Simulation summary

[PBEsol ΔSCF on r2SCAN+rVV10 geometries] Ir(111)-(2×2)-O (θ = 1/4, fcc sites), surface Ir atom (bonded to 2 H, O and 9 Ir, and to C of the adsorbate; 0.9 Å below the adsorbate-free surface's top heavy atom) beside reacted Ta(NMe2)5 (split into C10H28N5Ta (on Ir and O) and 2 × H (on Ir)), at a coverage of 0.98/nm² (remark: its lab check passed, but had no case like this; other products may be lower): binding energy Eb of the iridium 4f7/2 level with respect to the Fermi energy after calibration to one experimental line = 60.78 eV, ΔBE(Ir 4f7/2) vs. the substrate peak = -0.02 eV